Within LAK, Mg6SnO8 (space group Fm-3m) (-0.75% biaxial strain in the (001) plane) (remark: doubtful) is found to have a harmonic mean of the directional hole effective masses of 1.551 m₀.
Within PBEsol+D3(BJ), monoclinic AlGa2P3 (space group Cm, #8) ((010) in-plane biaxial strain of +2%, no out-of-plane cell relaxation) is found to have a harmonic mean of the directional hole effective masses of 0.280 m₀.
rhombohedral Al4ZnAs4S (space group R3m, #160) (biaxial ε∥ = -3.6%, (0001) plane) was studied in r²SCAN, where its harmonic mean of the directional hole effective masses equals 0.349 m₀, its E_strained − E_unstrained equals 32.19 meV per atom and its average in-plane stress (σxx + σyy)/2 (tensile > 0) equals -6.748 GPa.
Within r²SCAN, CsCuZnSe2 (space group Cmme) (remark: doubtful) is found to have a harmonic mean of the directional hole effective masses of 1.324 m₀.
Within r²SCAN, trigonal CrRbTe2O8 (space group P-3, #147) (remark: doubtful) is found to have a harmonic mean of the directional hole effective masses of 8.498 m₀.
Within TM, monoclinic PtSe2O8 (space group C2/m, #12) is found to have a harmonic mean of the directional hole effective masses of 2.786 m₀.
triclinic C6H9N5Pd (space group P-1, #2) was studied in TASK (remark: doubtful), where its harmonic mean of the directional hole effective masses equals 4.095 m₀.
Within r²SCAN+D3(BJ), monoclinic monogermane (space group C2/c, #15) (pressure: 2 GPa) is found to have a harmonic mean of the directional hole effective masses of 0.874 m₀.
monoclinic Bi2Sc2Sb2Te9 (space group Cm, #8) (pressure: 2 GPa) was studied in rev-vdW-DF2, where its harmonic mean of the directional hole effective masses equals 0.181 m₀.
Within LDA, β-trisilicon tetranitride (ε_[0001] = -0.8%, uniaxial) is found to have a harmonic mean of the directional hole effective masses of 0.989 m₀.
Within SCAN, tetragonal Pb8S3Se4Te (space group P4/mmm, #123) (remark: doubtful: the gap is so narrow that the bands may be inverted) is found to have a harmonic mean of the directional hole effective masses of 0.168 m₀.
Within PBEsol, tetragonal antimony sesquioxide (space group P-421c, #114) (remark: doubtful) is found to have a harmonic mean of the directional hole effective masses of 1.644 m₀.
Al4GaN5 (space group I-4) was studied in PBEsol, where its harmonic mean of the directional hole effective masses equals 0.614 m₀, its modulus of rigidity (Hill average) equals 116.3 GPa, its isotropic Young's modulus in the Voigt–Reuss–Hill (VRH) scheme equals 292.1 GPa, its C11 equals 323.8 GPa and its C12 equals 117.0 GPa.
Within N12-SX, K3AgH4 (space group Imm2) (remark: doubtful) is found to have a harmonic mean of the directional hole effective masses of 1.377 m₀.
Within LDA, monoclinic Nb2Rb3S11 (space group C2/c, #15) (remark: doubtful) is found to have a harmonic mean of the directional hole effective masses of 7.533 m₀.
Within PBEsol, tetragonal AlGaSrS4 (space group P4/nbm, #125) is found to have a harmonic mean of the directional hole effective masses of 0.871 m₀, a modulus of rigidity (Hill average) of 23.84 GPa, an isotropic Young's modulus in the Voigt–Reuss–Hill (VRH) scheme of 59.33 GPa, a C11 of 64.02 GPa and a C12 of 20.61 GPa.
Within rMGGAC, monoclinic BiCdI (space group P21/m, #11) is found to have a harmonic mean of the directional hole effective masses of 0.433 m₀.
tetragonal MnLi2SiSe4 (space group I-42m, #121) ((001) in-plane biaxial strain of +2.25%, no out-of-plane cell relaxation) was studied in r²SCAN (remark: doubtful), where its harmonic mean of the directional hole effective masses equals 1.455 m₀.
Within r²SCAN+rVV10, trigonal ZrHf2S5Se (space group P3m1, #156) is found to have a harmonic mean of the directional hole effective masses of 0.333 m₀ and a median photon energy of the optical transitions of 4.578 eV.
Within r²SCAN+D4, orthorhombic Ga3In2P5 (space group Imm2, #44) (biaxial ε∥ = +0.8%, (100) plane) is found to have a harmonic mean of the directional hole effective masses of 0.243 m₀, an E_strained − E_unstrained of 1.530 meV per atom and an average in-plane stress (σxx + σyy)/2 (tensile > 0) of 1.375 GPa.
Within PBEsol, cadmium tin diphosphide chalcopyrite is found to have a harmonic mean of the directional hole effective masses of 0.089 m₀.
Within LDA, monoclinic TeAsI (space group P21/m, #11) is found to have a harmonic mean of the directional hole effective masses of 0.708 m₀.
trigonal carborundum (space group P3m1, #156) (biaxial ε∥ = +1%, (11-20) plane) was studied in GFN1-xTB (tight binding), where its harmonic mean of the directional hole effective masses equals 0.955 m₀, its E_strained − E_unstrained equals 3.208 meV per atom and its average in-plane stress (σxx + σyy)/2 (tensile > 0) equals 4.485 GPa. Measurements on unstrained SiC (alpha, wurtzite, P63mc) find a hole mass of 1 m_e (300 K).
Within PBEsol, SbGa3S4Te2 (space group Cm) is found to have a harmonic mean of the directional hole effective masses of 0.568 m₀.